- antifluorite Rb$_2$Se (#225): GGA-PBEsol theoretical lowest direct bandgap 2.180 eV